crystal, theory, remark, substitutional beryllium energy relative to the most stable beryllium state there [eV], energy of the Be–vacancy complex on Rh sites above the most stable Be configuration there [eV], energy of the Be interstitial/interstitialcy relative to the lowest-energy Be configuration there [eV]
Be migration along the fcc Rh Σ11 (113)[1-10] symmetric tilt GB, PBEsol, the same calculation in r2SCAN missed its lab check, 0.00, 1.73, 0.03